Calculated properties

[DFT (PBEsol)] CuYS₂ (#8): lattice constant a = 6.688 Å, lattice constant b = 3.862 Å, lattice constant c = 6.036 Å, density = 4.613 g/cm³, mean distance to the nearest neighbour = 2.379 Å, mean distance from S to its nearest neighbour = 2.298 Å
[r2SCAN meta-GGA] La3YSc2Se3S3 (Cm): mean distance from the Sc site to its 6 nearest neighbours = 2.724 Å